crystal; symmetry; functional; remark; result
TeSnO4; P213, #198; r2SCAN+rVV10; doubtful; hole mass (harmonic mean over directions) 3.517 m_e
KPbIrH6; P3m1, #156; r2SCAN meta-GGA; -; hole mass (harmonic mean over directions) 2.153 m_e
SnSi4O9; C2, #5; r2SCAN meta-GGA; -; hole mass (harmonic mean over directions) 2.974 m_e
InSiTe3; C2/m; rVV10; doubtful; hole mass (harmonic mean over directions) 0.400 m_e
Mg5S3Te2; I-4m2, #119; rVV10; -; hole mass (harmonic mean over directions) 0.698 m_e
Li2Au2SnPbO4; C2, #5; DFT (PBEsol); -; hole mass (harmonic mean over directions) 0.442 m_e
CdGa2O4 (cadmium gallate); P-42m, #111; DFT (PBEsol); doubtful; hole mass (harmonic mean over directions) 0.725 m_e
Ca3Ga2As4; C2/c; r2SCAN meta-GGA; -; hole mass (harmonic mean over directions) 0.240 m_e
Al7As4Sb3; R3m, #160; DFT-LDA; -; hole mass (harmonic mean over directions) 0.252 m_e
Cs2SiClBr5; I4mm, #107; r2SCAN meta-GGA; doubtful; hole mass (harmonic mean over directions) 1.370 m_e
Ra3SrTe4; Cmmm, #65; DFT (PBEsol); -; "hole mass (harmonic mean over directions) 0.356 m_e; shear modulus (Hill average) 17.01 GPa; Young's modulus (Hill average) 43.18 GPa; Poisson's ratio (Hill average) 0.270; longitudinal speed of sound in a polycrystal 2.965 km/s"
Ra2SrS3; Immm, #71; SOGGA11; doubtful; hole mass (harmonic mean over directions) 0.839 m_e
SrPbLaTaO6; Cm, #8; mBJ; doubtful; hole mass (harmonic mean over directions) 2.518 m_e
Al4InP3Se3; Pmm2; DFT-LDA; -; hole mass (harmonic mean over directions) 0.866 m_e
Mg2HgZnSe4; P-4m2, #115; optB88-vdW; -; hole mass (harmonic mean over directions) 0.347 m_e
Rb3ScAl2Sb3H3; R3, #146; GAM; doubtful; hole mass (harmonic mean over directions) 1.149 m_e